Simulation summary

Within LAK on r2SCAN geometries, a Ga atom (bonded to 4 O; 2.69 Å from the defect) at interstitial H (charge +1; as a hydroxyl; nearest metals Ga at 2.3 Å, Ga at 2.7 Å, Zn at 2.7 Å, In at 2.8 Å and Zn at 3.0 Å) in a-InGaZnO₄ (cooling rate 270 K/ps) (remark: such values missed their lab check; a learned potential made the glass) is found to have a ⁷¹Ga NMR quadrupolar coupling parameter C_Q of 18.5 MHz.